Computed values

Calculations on Cu2Au4AlSb [R-3m] with r2SCAN yield a lightness (L*) of 87, a CIELAB a* of 1, a CIELAB b* of 7 and a metric chroma C*ab of 7. With r2SCAN, we obtain for scandium palladium silicide (Sc2PdSi3) [Cm, #8] a lightness (L*) of 78, a CIELAB a* of -1, a CIELAB b* of 0.00 and a metric chroma C*ab of 1.